Calculated properties

r2SCAN predicts that rhombohedral Ag6MoF12 (R-3, #148) has a plasma energy of 0.57 eV, an rms Fermi velocity ⟨v_F²⟩^(1/2) of 0.73 ×10⁵ m/s, a bulk resistivity × electron mean free path of 119 ×10⁻¹⁶ Ω m², a minimum plasma energy ħω_p of 0.51 eV, a largest principal plasma frequency of 0.60 eV and a product of resistivity and electron mean free path along the most favourable axis of 108 ×10⁻¹⁶ Ω m². r2SCAN predicts that tetragonal Fe4Al3Si (P4/mmm, #123) has a plasma energy of 2.85 eV, an rms Fermi velocity ⟨v_F²⟩^(1/2) of 3.17 ×10⁵ m/s, a bulk resistivity × electron mean free path of 20.8 ×10⁻¹⁶ Ω m², a minimum plasma energy ħω_p of 1.70 eV, a largest principal plasma frequency of 3.28 eV and a product of resistivity and electron mean free path along the most favourable axis of 15.4 ×10⁻¹⁶ Ω m². r2SCAN predicts that orthorhombic Ti5Au6Al (Immm, #71) has a plasma energy of 2.91 eV, an rms Fermi velocity ⟨v_F²⟩^(1/2) of 3.16 ×10⁵ m/s, a bulk resistivity × electron mean free path of 20.8 ×10⁻¹⁶ Ω m², a minimum plasma energy ħω_p of 2.43 eV, a largest principal plasma frequency of 3.30 eV and a product of resistivity and electron mean free path along the most favourable axis of 17.2 ×10⁻¹⁶ Ω m². r2SCAN predicts that Pd5AgAu2 (Pbam) has a plasma energy of 4.74 eV, an rms Fermi velocity ⟨v_F²⟩^(1/2) of 4.44 ×10⁵ m/s, a bulk resistivity × electron mean free path of 12.0 ×10⁻¹⁶ Ω m², a minimum plasma energy ħω_p of 4.56 eV, a largest principal plasma frequency of 4.84 eV and a product of resistivity and electron mean free path along the most favourable axis of 9.88 ×10⁻¹⁶ Ω m². r2SCAN predicts that hexagonal NbFe3 (P63/mmc, #194) has a plasma energy of 2.51 eV, an rms Fermi velocity ⟨v_F²⟩^(1/2) of 1.75 ×10⁵ m/s, a bulk resistivity × electron mean free path of 16.2 ×10⁻¹⁶ Ω m², a minimum plasma energy ħω_p of 2.22 eV, a largest principal plasma frequency of 2.65 eV and a product of resistivity and electron mean free path along the most favourable axis of 14.8 ×10⁻¹⁶ Ω m². r2SCAN predicts that orthorhombic Nd3Mn4Sn4 (Immm, #71) has a plasma energy of 1.74 eV, an rms Fermi velocity ⟨v_F²⟩^(1/2) of 2.24 ×10⁵ m/s, a bulk resistivity × electron mean free path of 39.8 ×10⁻¹⁶ Ω m², a minimum plasma energy ħω_p of 1.61 eV, a largest principal plasma frequency of 1.82 eV and a product of resistivity and electron mean free path along the most favourable axis of 36.6 ×10⁻¹⁶ Ω m². r2SCAN gives monoclinic MgSc2Nb3N6 (C2/m, #12) a plasma energy of 3.32 eV, an rms Fermi velocity ⟨v_F²⟩^(1/2) of 4.16 ×10⁵ m/s, a bulk resistivity × electron mean free path of 21.5 ×10⁻¹⁶ Ω m², a minimum plasma energy ħω_p of 2.01 eV, a largest principal plasma frequency of 4.67 eV and a product of resistivity and electron mean free path along the most favourable axis of 12.3 ×10⁻¹⁶ Ω m². r2SCAN gives hexagonal SmNiIn (P-62m, #189) a plasma energy of 3.53 eV, an rms Fermi velocity ⟨v_F²⟩^(1/2) of 3.05 ×10⁵ m/s, a bulk resistivity × electron mean free path of 14.9 ×10⁻¹⁶ Ω m², a minimum plasma energy ħω_p of 3.01 eV, a largest principal plasma frequency of 4.39 eV and a product of resistivity and electron mean free path along the most favourable axis of 9.48 ×10⁻¹⁶ Ω m².